crystal; symmetry; case; theory; remark; result
monoclinic HfO2; P21/c, monoclinic; hydrogen–indium complex (H_i–In_Hf), charge +1, spin 1/2, about C1 symmetry, nucleus: O with 2 Hf at 2.07 to 2.11 Å and 1 O at 2.32 Å, with the most spin; DD-PBE0 on HSE06 geometries; -; "¹⁷O Fermi contact term -46.1 MHz; electron–nuclear dipolar coupling constant T for ¹⁷O (A∥ = A_iso + 2T) -96.2 MHz; nuclear quadrupole coupling constant of ¹⁷O -11.4 MHz; atomic spin population (Voronoi partitioning) 0.617 electrons"
α-cristobalite SiO2(101) slab bearing 4.9 single silanols (≡Si-OH) per square nanometer of surface; -; gain peak (mostly the O-H stretch of hydrogen-bonded OH bonded to Si) in the infrared difference spectrum (after less before, reacting groups only, field normal to the surface, 20 cm-1 line width) of the step Hf-O-H* + Zr(NMe2)4 → Hf-O-Zr(NMe2)3* + HNMe2 (earlier: HfCl4 binds at O-H and loses Cl as HCl, then H2O replaces the grafted group's Cl with OH, releasing HCl (three times)), supercell cross-section 1.6 nm²; r²SCAN+rVV10; "not checked against measurements; the product may have lower forms"; IR intensity gained per cell (single-line equivalent at equal height) 1300 km/mol